Simulation summary

At the optB86b-vdW level, tetragonal BrCsF (P4/mmm) shows a magnetic moment of 0.0 μB per atom.

At the DFT-r2SCAN level, rhombohedral CN3Ti4 (R-3m) shows a highest vibration at Γ, without the longitudinal shift of 684 cm⁻¹, a lowest optical vibration of 165 cm⁻¹ and a root-mean-square frequency of the vibrations of 421 cm⁻¹.

According to DFT-r2SCAN, Hf2TlC (P63/mmc) has a phonon-limited resistivity at 300 K along the best direction in r2SCAN of 8.75 μΩ cm, a ratio of the highest to the lowest resistivity by direction in r2SCAN of 6.28, a phonon-limited resistivity at 77 K by Ziman's formula in r2SCAN of 1.97 μΩ cm, a rise of the phonon-limited resistivity with temperature at 300 K in r2SCAN of 0.38 % per K, a Drude lifetime of the electrons at 300 K of 23.0 fs and a plasma energy in r2SCAN of 4.18 eV.

At the r2SCAN+rVV10 level, rhombohedral ordered Ba0.5Sr0.5ThN2 (R-3m) (remark: without LO-TO splitting) shows a highest zone-center phonon of 503 cm⁻¹.

At the optB86b-vdW level, trigonal F6HfHg3Te2 (P-3m1) shows a formation energy of -2.1 eV per atom.

According to r2SCAN+D4, Bi2IBr (C2/m) has a formation energy of -0.4 eV per atom.

At the r2SCAN+rVV10 level, monoclinic CsInTe2 (C2/c) shows a density of 4.87 g/cm³, an energy above competing phases of -68 meV/atom and a cohesive energy of 3.02 eV/atom.

According to DFT-PBEsol, hexagonal CaPPt (P-6m2) has a volume of 20 Å³ per atom.